First-principles data

Task: estimate the optB88-vdW//rev-vdW-DF2 result for atomic Rh adsorbed on Rh(111) precovered with 7.9 CO per nm² (simulation cell of 1.01 nm² in the surface plane) (remark: the same calculation in rev-vdW-DF2 missed its lab check on clean surfaces).
Answer: formation energy relative to Rh(s) 1.42 eV and adsorption energy penalty vs. the clean surface (positive = weaker binding) -0.05 eV

Task: estimate the PBEsol ΔSCF on r²SCAN+rVV10 geometries result for a surface Mo atom (bonded to 10 Mo, and to Hf of the adsorbate; level with the adsorbate-free surface's top heavy atom) beside the adsorbed product of the step HfCl4 → HfCl3* + Cl* on bare Mo(110) (coverage 0.89 per nm²) (remark: its lab check passed, but had no case like this; the product may have lower forms).
Answer: Mo 3d5/2 binding energy (referenced to the Fermi level, calibrated to one measured line) 227.50 eV and ΔBE(Mo 3d5/2) vs. the substrate peak -0.39 eV

Task: estimate the r2SCAN result for an O atom (bonded to 1 In, 1 Ga and 2 Zn; 2.89 Å from the defect) at an O vacancy (charge 0; the missing O was bonded to 2 In and 2 Zn; nearest metals Zn at 1.7 Å, Zn at 1.8 Å, In at 2.4 Å, In at 2.7 Å and Zn at 2.7 Å) in amorphous mixed oxide of indium, gallium and zinc in the atomic proportions 5:1:3 (remark: such values missed their lab check; a learned potential made the glass).
Answer: ¹⁷O quadrupole coupling C_Q (eQV_zz/h) 2.52 MHz and asymmetry parameter of the nuclear quadrupole interaction 0.60

Q: What does transition-state theory on PBE0-D3(BJ) give for the gas-phase reaction SiHMe(OEt)2 + NH3 → SiMe(NH2)(OEt)2 + H2 (remark: not checked against measurements; the barrier from the reactants' complex may be much higher)?
A: The log10 of the pseudo-first-order rate coefficient (s⁻¹) at 200 °C under 100 Pa of the co-reactant is -13.3, the log10 of the pseudo-first-order rate coefficient (s⁻¹) at 300 °C under 100 Pa of the co-reactant is -10.6 and the log10 of the pseudo-first-order rate coefficient (s⁻¹) at 400 °C under 100 Pa of the co-reactant is -8.7.

Task: estimate the PBEsol ΔSCF on r²SCAN+rVV10 geometries result for a surface Hf atom (bonded to 6 O, and to N of the adsorbate; 0.9 Å below the adsorbate-free surface's top heavy atom; one of 3 alike) beside the adsorbed product of the step HfCp(NMe2)3 → Hf(C5H5)(NMe2)2* + NMe2* on pristine monoclinic HfO2(-111) (θ = 0.76 nm⁻²) (remark: its lab check passed, but had no case like this; its calibration, in a metal, may not carry over; the product may have lower forms; less sure for a transition metal in a compound).
Answer: Hf 4f7/2 BE (vs. E_vac of the adsorbate-free surface, one-point calibration to experiment) 21.15 eV

Q: What does ωB97M-V/SMD//B3LYP-D4 give for the aqueous cleavage of the Hf-O bond of Hf(OH)3-OAl(OH)2(H2O) (a cluster model of doped or mixed HfO2) by HF2⁻ (explicit solvation by 3 further H2O, 1 mol dm⁻³ etchant, mechanism in which the metal first coordinates the new ligand) (remark: this method missed its lab check; includes the metal's uptake of water; the metal may hold too few waters; forms with a further bridge, which can be much lower, were left out)?
A: The electronic energy ΔE of the prereaction complex referenced to the free reactants is -158.3 kJ/mol, the electronic energy ΔE of the first TS (formation of the hafnium-fluorine bond) with the isolated reactants as zero is -124.2 kJ/mol, the electronic energy of INT1 (scissile bond intact, new group other than water bound to the metal) relative to the isolated reactants is -197.0 kJ/mol, the ΔE‡_elec (separated reactants → TS2, Hf–F bond formation) is -137.3 kJ/mol, the Eel(INT2) − Eel(separated reactants) with the bond intact and a new non-H2O ligand on the metal is -233.1 kJ/mol and the electronic energy ΔE of the third TS (rupture of the Hf–O bond) measured from the isolated reactants is -167.1 kJ/mol.

Task: estimate the r2SCAN result for the V_Ga defect in IGZO (P2/m) (Ga/Zn row ordering, q = -3) (remark: such values missed their lab check, which had only other elements).
Answer: mean initial-state Zn 2p binding energy shift of 2 atoms at 3.0 Å from the defect centre, relative to the pristine crystal -1.33 eV, initial-state shift in Ga 2p core-electron binding energy (ΔCEBE) from its perfect-crystal value, for a single atom 3.0 Å from the defect center -1.42 eV, mean initial-state Zn 2p binding energy shift of 4 atoms at 3.3 Å from the defect centre, relative to the pristine crystal -1.12 eV, mean initial-state Ga 2p binding energy shift of 2 atoms at 3.3 Å from the defect centre, relative to the pristine crystal -1.19 eV and mean initial-state In 3d binding energy shift of 2 atoms at 3.6 Å from the defect centre, relative to the pristine crystal -0.96 eV

Q: What does HSE06 + Boltzmann transport with a constant relaxation time give for SrHg2 (P6/mmm) (r2SCAN-optimized geometry) (remark: the same calculation in r2SCAN missed its lab check on Hall coefficients for a constant mean free path; the lattice has imaginary phonons at 295 K in one or more functionals; a component's sign depends on the scattering that is assumed)?
A: The ordinary RH (B ∥ a, B → 0, 295 K) is 1.50 ×10⁻¹⁰ m³/C, the low-field ordinary Hall coefficient RH at 295 K for B ∥ c is 15.3 ×10⁻¹⁰ m³/C and the direction-averaged ordinary low-field Hall coefficient RH at 295 K (negative for electrons) is 6.11 ×10⁻¹⁰ m³/C.